DFT results

rev-vdW-DF2 run on (101) surface of α-cristobalite SiO2 with 4.9 NH2 groups per nm², band of the N-C stretch of CH2 bonded to C and N (mixed with the N-C stretch of CH3 bonded to N; 2 modes per cell) at the reacting site after the step N-H* + Hf(NEtMe)4 → N-Hf(NEtMe)3* + HNEtMe, cell area 1.6 nm² (remark: not checked against measurements; one of several forms of this termination; the product may have lower forms) finished: surface-normal component of the infrared intensity per cell = 34 km/mol
rev-vdW-DF2 run on (0001) surface of β-Si3N4 bearing 6.0 NH2 and 6.0 NH per square nanometer, band of the rock of NH2 bonded to Si (one mode per cell) at the reacting site before the step N-HfCl3* + N2H4 → N-HfCl2(NHNH2)* + HCl (earlier: HfCl4 binds at N-H and loses Cl as HCl), cell area 1.5 nm² (remark: not checked against measurements; less sure, as it couples to atoms that were held) finished: surface-normal component of the infrared intensity per cell = 26 km/mol
rev-vdW-DF2 run on a-InGaZnO4 (6.9 OH/nm²), band of the Ga-O stretch of O bonded to two Ga and In (one mode per cell) at the reacting site before the step O-GaMe2* + H2O → O-GaMe(OH)* + CH4 (earlier: GaMe3 binds at O-H and loses Me as CH4), cell area 1.2 nm² (remark: not checked against measurements; one small patch, and a learned potential made the glass) finished: surface-normal component of the infrared intensity per cell = 15 km/mol
rev-vdW-DF2 run on uncovered (111) face of iridium, band of the bend of CH bonded to two C and Pt (mixed with the bend of CH bonded to two C and Ir; the 3rd highest in wavenumber of 4 such; 2 modes per cell) at the reacting site after the step Pt(MeCp)Me3 → Pt(MeCp)Me2* + Me*, cell area 1.0 nm² (remark: not checked against measurements; other bonds also changed, which the equation doesn't show; the product may have lower forms) finished: surface-normal component of the infrared intensity per cell = 2.2 km/mol
r2SCAN+rVV10 run on (2×1) Si(001) with H termination everywhere else, band of the antisymmetric deformation of SiH3 bonded to Si (2 modes per cell) at the reacting site after the step SiH3CH3(g) → SiH3* + CH3* (at the two atoms of one dimer (bare Si and bare Si)), cell area 2.4 nm² (remark: not checked against measurements; the product may have lower forms) finished: surface-normal component of the infrared intensity per cell = 2.2 km/mol